{"formula": "B4 zinc oxide", "case": "H substitutional on O (H_O), charge +1, no free-carrier scattering, averaged over directions", "xc": "HSE06 (partly with r2SCAN force constants) + T-matrix and Boltzmann transport", "remark": "the same calculation in r2SCAN missed its lab check on dopants that give free carriers; the defect's scattering is probably a little low; rough, as an atom is too loosely held to be harmonic", "threshold defect concentration (10% decrease in lattice thermal conductivity κ_lat, 300 K) [per cm³]": 7.2e+18, "threshold defect concentration (50% decrease in lattice thermal conductivity κ_lat, 300 K) [per cm³]": 1.2e+20}
{"formula": "the second transition state in the aqueous cleavage of the Si-N bond of Si(OH)3-NH2 (a cluster model of silicon nitride) by H2SO4", "case": "3 further explicit waters, etchant at 1 mol/L, its parts already together, associative path; at this point: Si-N breaks and 2 H transfers", "xc": "ωB97M-V/SMD//B3LYP-D4", "Si-N Wiberg bond order (bond to the leaving group)": 0.08, "net atomic charge of the silicon centre from intrinsic atomic orbitals [e]": 1.93, "intrinsic atomic orbital (IAO) charge of the departing nitrogen [e]": -0.86}
{"formula": "5-layer stack of WS2 in AbA BaB AcA CaC AcA stacking", "case": "sites lettered from the bottom, anions in capitals", "xc": "rev-vdW-DF2", "remark": "not checked against measurements", "vdW gap d_vdW between layers 1 and 2 from the bottom (atomic plane to atomic plane) [Å]": 3.056, "vdW gap d_vdW between layers 2 and 3 from the bottom (atomic plane to atomic plane) [Å]": 3.050, "vdW gap d_vdW between layers 3 and 4 from the bottom (atomic plane to atomic plane) [Å]": 3.055, "vdW gap d_vdW between layers 4 and 5 from the bottom (atomic plane to atomic plane) [Å]": 3.056}
{"formula": "gas-phase dissociation TiEtCl2 → TiEtCl + Cl", "xc": "PBE0-D3(BJ)//ωB97X-D3(BJ)", "remark": "not checked against measurements", "bond dissociation energy D_0 [eV]": 4.80}
{"formula": "sublimation 1/2 Al2(C7H17N2)2H4(s) → AlC7H19N2(g) (C7H17N2 has SMILES CN(C)CC(C)(C)C[NH-])", "case": "molecular crystal, space group P21/c, 2 formula units per primitive cell, hypothetical packing copied from the Ga analogue", "xc": "r2SCAN+rVV10//rev-vdW-DF2", "remark": "the same calculation in rev-vdW-DF2 missed its lab check on differences between like compounds", "vibrationless sublimation energy Δ_subE at 0 K [kJ mol⁻¹]": 121.1, "heat of sublimation at 298 K (approximated as static energy − 2RT) [kJ mol⁻¹]": 116.1}
{"formula": "cleavage of H from the cyclic adsorbate cyclo[C(C(C)(CH2))CCHC(CH2)CHCH]*, leaving cyclo[C(C(C)(CH2))CCC(CH2)CHCH]* and H*, on Ru(10-15)", "xc": "r2SCAN+rVV10//rev-vdW-DF2", "remark": "not checked against measurements", "reaction energy with each species adsorbed separately [eV]": -0.26}
{"formula": "clean AlN(10-10) slab", "case": "C atom (in CH3O; bonded to 3 H and O) of reacted MeOH (split into CH3O (on Al) and H (on N)), coverage 1.08 per nm²", "xc": "r2SCAN on r2SCAN+rVV10 geometries", "remark": "other products may be lower", "ground-state q_Bader(C) [e]": 0.57, "net Bader charge of the core-ionized carbon atom, core-hole charge included [e]": -0.55, "Bader electrons gained by the adsorbate upon core-hole creation (overestimates the charge transfer)": 0.11}
{"formula": "amorphous In-Zn-O with In:Zn = 1:3", "case": "O atom (bonded to 2 In and 1 Zn; 3.23 Å from the defect) at interstitial H (charge -1; as H on metal; nearest metals Zn at 1.7 Å, In at 1.9 Å, Zn at 2.6 Å, Zn at 2.8 Å and Zn at 3.2 Å)", "xc": "HSE06 on r2SCAN geometries", "remark": "such values missed their lab check; a learned potential made the glass; usually not the lowest form at this charge", "NQCC C_Q for ¹⁷O [MHz]": 3.58}
{"formula": "monoclinic hafnium oxide", "case": "Tc replacing Hf, minimum-energy configuration at every charge state", "xc": "DD-r2SCAN", "remark": "not checked against measurements", "relaxation volume of the defect with charge +1, electron chemical potential at the VBM [Å3]": -6.5, "relaxation volume ΔV_rel of the +1 charge state, Fermi energy at the conduction band edge [Å3]": -5.3}
{"formula": "a-InGaZnO4 model prepared by cooling at 3 K/ps", "case": "Zn atom (neighbours O at 1.95, 2.00, 2.02 and 2.12 Å; nearest metal Zn at 2.80 Å; 1.88 Å from the defect) at an O vacancy (charge +1; the missing O was bonded to 1 In, 1 Ga and 2 Zn; nearest metals Ga at 1.8 Å, Zn at 1.9 Å, In at 2.5 Å, Zn at 2.8 Å and Ga at 3.6 Å)", "xc": "DFT-r2SCAN", "remark": "not checked against measurements; a learned potential made the glass; it may ionize in a larger cell; the isotropic part lacks core polarization; this form is never the stable one in HSE06", "zinc-67 isotropic hyperfine constant [MHz]": 42.4, "zinc-67 principal hyperfine parameter A of smallest magnitude [MHz]": 38.2, "intermediate-magnitude ⁶⁷Zn A-tensor principal component [MHz]": 41.5, "⁶⁷Zn HFC tensor principal value of greatest magnitude [MHz]": 47.4}
{"formula": "nitrided SiO2 on the 4H-SiC{0001} faces", "case": "Si atom (bonded to 2 O at 1.61 to 1.66 Å, 1 N at 1.75 Å and 1 Si at 2.45 Å; 1.4 Å from the defect's centre; 1.3 Å into the amorphous SiO2 from the interface at the Si face (0001) of 4H-SiC) at an O vacancy (charge 0; 0.9 Å into the amorphous SiO2 from the interface at the Si face (0001) of 4H-SiC) in a stack", "xc": "DFT-HSE06", "remark": "one small model of the interface", "Si IAO charge (ground state) [e]": 1.33}
{"formula": "the gas-phase ion-pair formation e⁻ + MoO2Cl(NH2) → MoO2Cl⁻ + NH2⁺ + e⁻", "xc": "ωB97M-V//ωB97X-D3(BJ)", "remark": "not checked against measurements; a ground state's spin is unsure", "thermochemical threshold at 0 K [eV]": 12.39}
{"formula": "(110) surface of molybdenum with a 2×1 superstructure of oxygen in threefold hollows at half-monolayer coverage", "case": "Cl atom (in Cl3MoO; bonded to Mo) of reacted MoOCl4 (split into Cl3MoO (on Mo and O) and Cl (on Mo)), coverage 0.89 per nm²", "xc": "PBEsol ΔSCF on r2SCAN+rVV10 geometries", "remark": "its lab check passed, but had no case like this; other products may be lower", "Cl 2p3/2 core-level binding energy relative to EF (calibrated against one experimental peak) [eV]": 197.49}
{"formula": "hydrogenated amorphous silicon carbide (a-SiC:H, 42 at.% H, Si40C44H60 cell)", "case": "reaction Si-H + HF → Si-F + H2 of one molecule with one Si-H bond, mean over 3 typical bonds", "xc": "r2SCAN+rVV10", "remark": "barely checked against measurements; the glass is a bond-switching model; probably about 0.2 eV too low, to judge by coupled cluster on molecules", "TS energy (relative to the isolated molecule and bare glass) [eV]": 1.31, "Ea (from the molecule's lowest state next to the bond) [eV]": 1.70}
{"formula": "gas-phase dissociative ionization e⁻ + TaCl4(NHMe) → TaCl4⁺ + NHMe + 2 e⁻", "xc": "ωB97M-V//ωB97X-D3(BJ)", "remark": "not checked against measurements", "thermochemical threshold at 0 K [eV]": 10.62}
{"formula": "zinc- and tantalum-codoped wurtzite AlN, with 8.33% and 4.17% of cation sites occupied, respectively", "case": "stress-free, one quasi-random Al42Zn4Ta2N48 cell, single domain", "xc": "DFT-r2SCAN", "remark": "the same calculation in r2SCAN+rVV10 missed its lab check", "piezoelectric strain coefficient d33 [pm/V]": 5.9, "piezoelectric strain coefficient d31 [pm/V]": -2.4, "piezoelectric strain coefficient d15 [pm/V]": -2.6, "film piezoelectric modulus d33,f under substrate clamping, along c [pm/V]": 4.39}
{"formula": "gas-phase reaction TiCl(OMe)3 → Ti(OMe)3 + Cl", "xc": "a collision-limit estimate on ωB97M-V//PBE0-D3(BJ)", "remark": "not checked against measurements", "log10 of the upper limit to the high-pressure-limit rate constant (s⁻¹) at 200 °C": -25.9, "log10 of the upper limit to the high-pressure-limit rate constant (s⁻¹) at 300 °C": -18.1, "log10 of the upper limit to the high-pressure-limit rate constant (s⁻¹) at 400 °C": -12.6}
{"formula": "surface-bound (CH3)3CN on the Si-terminated (112) plane of tetragonal-phase WSi2", "case": "1.24 nm² cell", "xc": "RPBE//rev-vdW-DF2", "remark": "not checked against measurements", "E_f/adsorbate (mean) at 0.8 per nm², gas references CH4, NH3 and H2 [eV]": 3.66, "E_f/adsorbate (mean) at 1.6 per nm², gas references CH4, NH3 and H2 [eV]": 3.74, "E_f/adsorbate (mean) at 2.4 per nm², gas references CH4, NH3 and H2 [eV]": 3.96, "E_f/adsorbate (mean) at 3.2 per nm², gas references CH4, NH3 and H2 [eV]": 4.10, "E_f/adsorbate (mean) at 4.0 per nm², gas references CH4, NH3 and H2 [eV]": 4.74}
{"formula": "pristine Ag(111)", "case": "ordered monolayer of the thiol C6H5F9S (R-SH → RS* + ½ H2, R = 1H,1H,2H,2H-perfluorohexyl), 3.47 molecules per nm², 1 per cell", "xc": "rev-vdW-DF2", "remark": "without the metal adatoms that real thiolates bind", "number of gauche dihedrals in the tail chains [per cell]": 0, "mean number of adsorbate–substrate bonds [per molecule]": 3, "mean S_ads–Ag_surf bond length [Å]": 2.67}
{"formula": "β-silicon nitride", "sg": "P6_3/m, No. 176", "case": "P substitutional on N (P_N), charge -1, spin 1/2, on the N site with 3 Si at a mean 1.74 Å, about C1 symmetry, nucleus: Si with 4 N at 1.70 to 1.74 Å, 3.19 Å from the atom with the most spin", "xc": "r2SCAN on HSE06 geometries", "remark": "this charge is never the stable one", "N↑ − N↓ in the atom's Voronoi cell [electrons]": 0.035}
{"formula": "elementary step SiH2SiH2_ad → 2 SiH2_ad on Si-terminated CoSi2(111)", "xc": "optB88-vdW//rev-vdW-DF2", "remark": "the same calculation in rev-vdW-DF2 missed its lab check; a bond is so stretched that an adsorbate may be little more than its pieces; no saddle was found on the path", "activation energy along the proposed path, from the adsorbed reactant [eV]": 0.01}
{"formula": "clean α-Al2O3(0001) surface", "case": "surface O atom (bonded to 5 Al; 2.2 Å below the adsorbate-free surface's top heavy atom; one of 2 alike) beside reacted AlEt3 (split into C2H5Al (on O) and 2 × C2H5 (on Al)), coverage 0.73 per nm²", "xc": "HSE06 ΔSCF on r2SCAN+rVV10 geometries", "remark": "its lab check passed, but had no case like this; other products may be lower", "O 1s XPS binding energy referred to the vacuum level of the surface before adsorption and calibrated to a single measured peak [eV]": 535.63, "ΔBE(O 1s) vs. the substrate peak [eV]": 0.39}
{"formula": "amorphous SiO2", "case": "one CO molecule, at one cell's lowest site, centred 3.26 Å from the nearest atom of the undisturbed glass, closest contact C to O 3.16 Å, at rest", "xc": "r2SCAN+rVV10", "remark": "a learned potential made the glass", "net Bader charge on the molecule [e]": 0.00, "molecular bond distance d_mol [Å]": 1.136, "largest single-atom displacement of the glass network [Å]": 0.02, "deformation energy of the glass [eV]": 0.00}
{"formula": "diamond cubic silicon", "case": "v_Si-mediated N_Si diffusion, path: the lowest for long-range travel, charge -1", "xc": "DFT-PBEsol", "remark": "the same calculation in r2SCAN missed its lab check", "pressure derivative of the migration barrier, dE_m/dP [Å3]": 3.8, "minimum ∂Em/∂ε_biax over orientations, (001) plane, tensile strain positive [meV/%]": -63, "highest slope of migration energy vs. tensile biaxial strain in the (001) plane among hop orientations [meV/%]": 14, "minimum strain derivative of the migration barrier over orientations, uniaxial stress along [110] (tensile strain positive) [meV/%]": -155, "highest change in migration barrier per unit tensile strain over all orientations, uniaxial stress along [110] [meV/%]": 168}